## TiAl$_{2}$N$_{3}$(010) surface (Pmmn, no. 59), 6.1 Å film
PBEsol results
γ$_{surf}$: 1.59 J m⁻²

## WMo$_{2}$CrN$_{4}$(11$\bar{2}$0) surface (P$\bar{3}$m1, no. 164), 7.0 Å film
PBE results
remark: doubtful: it includes the strain energy of another functional's geometry
γ$_{surf}$: 2.27 J m⁻²